Simulation summary

| compound | theory | quadrupole coupling size (Mn) [MHz] | highest NQR line (Mn) [MHz] |
|---|---|---|---|
| GdFeO3-type BiMnO₃ | r2SCAN+U | 7.34 | 2.05 |